Simulation summary

We ran r²SCAN+U on CeYb(PO$_4$)$_2$ (C2) and found that its EFG V$_{zz}$ (P) is 1.52 ×10²¹ V/m² and its η$_Q$(P) is 0.49.
We ran r²SCAN+rVV10 on ZnSc$_2$Te$_4$ spinel and found that its EFG V$_{zz}$ (Zn) is 0.00 ×10²¹ V/m², its EFG V$_{zz}$ (Sc) is 0.98 ×10²¹ V/m², its η$_Q$(Sc) is 0.00, its magnitude of C$_Q$(Sc) is 5.21 MHz, its maximum scandium nuclear quadrupole resonance (NQR) frequency is 1.12 MHz and its EFG V$_{zz}$ (Te) is 17.4 ×10²¹ V/m².
When La$_5$Ga$_2$Sn$_5$ (C2/m) is calculated with r²SCAN, the EFG V$_{zz}$ (Ga) is -3.34 ×10²¹ V/m², the η$_Q$(Ga) is 0.07, the magnitude of C$_Q$(Ga) is 13.8 MHz and the maximum gallium nuclear quadrupole resonance (NQR) frequency is 6.91 MHz.
We ran r²SCAN on Cu$_4$SnSb (F$\bar{4}$3m) and found that its EFG V$_{zz}$ (Cu) is -6.42 ×10²¹ V/m², its η$_Q$(Cu) is 0.00, its magnitude of C$_Q$(Cu) is 34.2 MHz, its maximum copper nuclear quadrupole resonance (NQR) frequency is 17.1 MHz, its EFG V$_{zz}$ (Sn) is 0.00 ×10²¹ V/m² and its EFG V$_{zz}$ (Sb) is 0.00 ×10²¹ V/m².
We ran r²SCAN on Nb$_{12}$MoAl$_3$ (Pmmm) and found that its EFG V$_{zz}$ (Mo) is 1.90 ×10²¹ V/m², its η$_Q$(Mo) is 0.90, its magnitude of C$_Q$(Mo) is 1.01 MHz and its maximum molybdenum nuclear quadrupole resonance (NQR) frequency is 0.271 MHz.
We ran r²SCAN+rVV10 on KNa$_2$CuBr$_4$ (Cmcm) and found that its EFG V$_{zz}$ (K) is 0.141 ×10²¹ V/m², its η$_Q$(K) is 0.27, its magnitude of C$_Q$(K) is 0.206 MHz, its maximum potassium nuclear quadrupole resonance (NQR) frequency is 0.104 MHz, its EFG V$_{zz}$ (Na) is 0.36 ×10²¹ V/m² and its η$_Q$(Na) is 0.14.
We ran r²SCAN on LaCuW$_2$O$_8$ (P$\bar{1}$) and found that its EFG V$_{zz}$ (La) is -6.67 ×10²¹ V/m², its η$_Q$(La) is 0.91, its magnitude of C$_Q$(La) is 33.2 MHz, its maximum lanthanum nuclear quadrupole resonance (NQR) frequency is 6.48 MHz, its EFG V$_{zz}$ (Cu) is 10.4 ×10²¹ V/m² and its η$_Q$(Cu) is 0.58.
When CaP$_7$ (P2$_1$/c) is calculated with r²SCAN, the EFG V$_{zz}$ (Ca) is 1.46 ×10²¹ V/m², the η$_Q$(Ca) is 0.24, the magnitude of C$_Q$(Ca) is 1.44 MHz and the maximum calcium nuclear quadrupole resonance (NQR) frequency is 0.307 MHz.
When Sc$_3$SiSe$_2$ (Immm) is calculated with r²SCAN, the EFG V$_{zz}$ (Si) is 0.83 ×10²¹ V/m², the η$_Q$(Si) is 0.20, the EFG V$_{zz}$ (Se) is -2.07 ×10²¹ V/m² and the η$_Q$(Se) is 0.35.
When BaMgPdAu (R3m) is calculated with r²SCAN, the EFG V$_{zz}$ (Ba) is -9.65 ×10²¹ V/m², the η$_Q$(Ba) is 0.00, the magnitude of C$_Q$(Ba) is 55.1 MHz, the maximum barium nuclear quadrupole resonance (NQR) frequency is 27.5 MHz, the EFG V$_{zz}$ (Mg) is 2.61 ×10²¹ V/m² and the η$_Q$(Mg) is 0.00.
When CaYAgTe$_3$ (P2$_1$/m) is calculated with r²SCAN+rVV10, the EFG V$_{zz}$ (Ag) is 2.04 ×10²¹ V/m², the η$_Q$(Ag) is 0.83, the EFG V$_{zz}$ (Ca) is -1.32 ×10²¹ V/m², the η$_Q$(Ca) is 0.46, the magnitude of C$_Q$(Ca) is 1.31 MHz and the maximum calcium nuclear quadrupole resonance (NQR) frequency is 0.274 MHz.
When SrScAu$_2$ (P4/mmm) is calculated with r²SCAN, the EFG V$_{zz}$ (Sr) is -7.45 ×10²¹ V/m², the η$_Q$(Sr) is 0.00, the magnitude of C$_Q$(Sr) is 54.9 MHz, the maximum strontium nuclear quadrupole resonance (NQR) frequency is 9.16 MHz, the EFG V$_{zz}$ (Sc) is 1.49 ×10²¹ V/m² and the η$_Q$(Sc) is 0.00.